Computed values

Task: estimate the r2SCAN+rVV10 result for a regular Si-Si bond near the SiO2/strained-Si0.75Ge0.25(001) interface (lattice-matched in plane to Si) (1.6 Å into the Si0.75Ge0.25 from interface 1, total charge 0, reaction: Si-Si + H2S → Si-SH + H-Si) (remark: one path at one site in one model; an end point may not be fully relaxed; the reactants have a lower arrangement; not checked against measurements).
Answer: ΔEIS vs. neutral site + H2S(g) 0.43 eV